First-principles data

compound  space group  case  method  result
SnAg4Mg2GeSe8  #5  -  PBE0  calculated band-gap energy 2.1 eV
Mo3RbS3  #176  manganese-for-molybdenum substitution, dopant: Mn, 16.7%  optB88-vdW  net magnetic moment of the simulation cell (spin only) 1 μ_B; largest local magnetic moment (spin contribution) 1.337 μ_B